First-principles data

Task: estimate the r2SCAN+rVV10 result for Bi2Cs4O5 (P-1, no. 2).
Answer: heat of formation -1.5 eV per atom

Q: What does DFT (r2SCAN) give for BLiO4Si (I-4, no. 82)?
A: The heat of formation is -2.8 eV per atom.

Q: What does hybrid DFT (HSE06) give for Nb4O16Sn3 (C2, no. 5)?
A: The heat of formation is -2.2 eV per atom.

Task: estimate the hybrid DFT (HSE06) result for Bi2O5Sr2 (Pnma, no. 62).
Answer: heat of formation -2.0 eV per atom